Simulation summary

formula, symmetry, method, remark, energy relative to the composition-weighted average of Ge₂Se₃ and Pb₂Se₃ in their R-3m forms [meV atom⁻¹]
Pb3GeSe6, Pm, PET-OMat-S (machine-learned potential), doubtful: it includes the strain energy of another functional's geometry, 33.28